Simulation summary

formula & case & functional & remark & X-ray absorption cross-section σ at O K-edge peak 1 of 4 [Mb] & X-ray absorption cross-section σ at the 2nd of 4 O K-edge peaks [Mb] & σ$_{peak}$ (O K-edge XAS, peak 3 of 4) [Mb] & absolute height of the 4th of 4 oxygen K-edge XAS peaks [Mb] \\
\hline
amorphous InGaZnO$_4$ quenched at 270 K/ps & O atom (neighbours Ga at 1.85 Å (which has 4 O), Ga at 1.90 Å (4 O), Ga at 1.98 Å (5 O)), defect-free, quenched sample 6, 1 eV broadening, energy scale calibrated to ZnO's measured peak & LAK with a full core hole on r2SCAN geometries & not checked against measurements; a learned potential made the glass & 1.17 & 1.10 & 0.81 & 0.37 \\